Computed values

formula & space group & system & theory & unit-cell edge length a [Å] & lattice parameter c [Å] & theoretical density [g/cm^3] & average nearest-neighbor distance ⟨d$_{NN}$⟩ [Å] & shortest bond length from V to its first coordination sphere [Å] & maximum first-shell V–neighbour separation r$_{max}$ [Å] \\
\hline
V$_3$S$_4$Se$_2$ & #164 & +1.5% uniaxial strain along [11-20] & PBE+D3(BJ) & 3.211 & 17.16 & 4.722 & 2.367 & 2.327 & 2.483 \\